DFT results

A Ga atom (bonded to 4 O; to 5 O without the defect; 2.28 Å from the defect) at an O vacancy holding one H (charge +1; as H on metal; the missing O was bonded to 3 Ga; nearest metals Ga at 1.8 Å, Ga at 2.0 Å, Ga at 2.3 Å, Ga at 3.1 Å and Ga at 3.2 Å) in amorphous Ga2O3 was studied in HSE06 on r2SCAN geometries (remark: such values missed their lab check; a learned potential made the glass), where its C_Q(⁷¹Ga) equals 29.3 MHz.